DFT results

Ga-doped wurtzite Al0.75Sc0.25N with Ga on 8.33% of cation sites, film orientation (0001), +1% biaxial strain, single quasi-random Al32Sc12Ga4N48 supercell, lowest unconstrained path located for switching 48 formula units by DFT (PBEsol) (remark: not checked against measurements) -> switching barrier 67.5 meV per formula unit
Sc-doped wurtzite AlN with Sc on 41.7% of cation sites, film orientation (0001), -1% biaxial strain, single quasi-random Al28Sc20N48 supercell, lowest unconstrained path located for switching 48 formula units by r2SCAN meta-GGA (remark: not checked against measurements) -> switching barrier 58.9 meV per formula unit